Compound & Space group & Method & Remark & Energy of mixing from Bi2SiO5 and Bi2SnO5 in the Cmc21 structure [meV/atom] \\
\hline
monoclinic SnBi$_{4}$SiO$_{10}$ & Cm & optB88-vdW & doubtful: it includes the strain energy of another functional's geometry & 14.37 \\